First-principles data

triclinic CsAs2S4 [P-1, triclinic] / r2SCAN+rVV10 shifted to the HSE06 gap / threshold energy for direct absorption of 1 per micrometer 2.81 eV / calculated E_onset − E_g 0.24 eV / threshold energy for direct absorption of 10 per micrometer 2.88 eV / direct absorption coefficient at 589 nm 0.00 per μm / ideal solar conversion efficiency of a 0.5 micron thick PV cell without phonon-assisted absorption 6.4 %
La5Sn2O12 [C2/m] / r²SCAN / average Bader volume per La atom 19.0 Å3 / average Bader volume per Sn atom 9.9 Å3 / average Bader volume per O atom 15.5 Å3
hexagonal intermetallic Zr3Pd2PtGa3 [P-6, hexagonal] / r²SCAN / calculated fundamental gap including spin–orbit effects 0.00 eV
orthorhombic intermetallic Sr2CuIn [Amm2, orthorhombic] / r²SCAN / magnitude of the In quadrupole coupling constant 52.6 MHz / highest In NQR frequency 8.75 MHz
rhombohedral La8PTe4S3 [R-3m, rhombohedral] / r2SCAN+rVV10 / 5d-projected electron count per La site in the occupied bands 2.1 / 4f-projected electron count per La site in the occupied bands 0.2 / centre of gravity of the occupied La 4f states with respect to the Fermi energy -2.30 eV / 3p-projected electron count per P site in the occupied bands 3.7 / centre of gravity of the occupied P 3p states with respect to the Fermi energy -2.82 eV / 5s-projected electron count per Te site in the occupied bands 1.6
rhombohedral sodium silver mercury chloride (Na3Ag3HgCl8) [R-3m, rhombohedral] / r²SCAN / mean atomic volume 23.2 Å3/atom
monoclinic thallium cerium bromide (TlCeBr4) [C2/c, monoclinic] / r2SCAN+U / absolute difference between majority- and minority-spin VBM energies 0.72 eV / onset of opposite-spin states above the bottom of the conduction band 0.87 eV
rhombohedral rubidium calcium hafnium oxide (Rb2CaHf3O8) [R3m, rhombohedral] / r²SCAN / energy above hull (E_hull) 66 meV atom⁻¹ / crystal binding energy relative to isolated atoms 6.46 eV atom⁻¹ / ρ 5.79 g/cc / ΔE_f with SOC -3.218 eV atom⁻¹
cubic intermetallic TiCoRuZn [F-43m, cubic] / r²SCAN / Re ε_r at 633 nm wavelength 7.3 / imaginary permittivity ε″ at 633 nm 21
orthorhombic intermetallic V7Al [Cmmm, orthorhombic] / r²SCAN / average Bader volume per V atom 13.3 Å3 / average Bader volume per Al atom 14.9 Å3
monoclinic nickel cobalt bromide (Ni5CoBr12) [C2/m, monoclinic] / r2SCAN+U+rVV10 / mean atomic volume 23.9 Å3/atom
tetragonal rhodium palladium antimonide (Rh2PdSb) [P4/mmm, tetragonal] / r²SCAN / average Bader volume per Rh atom 15.4 Å3 / average Bader volume per Pd atom 15.0 Å3 / average Bader volume per Sb atom 15.9 Å3
SrCrIrP2 [I-4m2], 193Ir Mössbauer spectrum / r²SCAN / isomer shift at Ir nuclei with respect to a metallic Ir absorber -0.16 mm/s
Sr2RhO4 [I41/acd] / r²SCAN / Rh–O nearest-neighbor distance 1.96 Å / Sr–O nearest-neighbor distance 2.46 Å
Ca3Mg4In4 [Immm] / r²SCAN / R(450 nm) 65 % / R(550 nm) 68 % / R(633 nm) 63 % / R(650 nm) 62 %
rhombohedral PbCd(SeO4)2 [R-3, rhombohedral] / HSE / calculated E_g^dir 5.27 eV / calculated fundamental gap including spin–orbit effects 4.83 eV / calculated minimum direct band gap with spin-orbit coupling 5.02 eV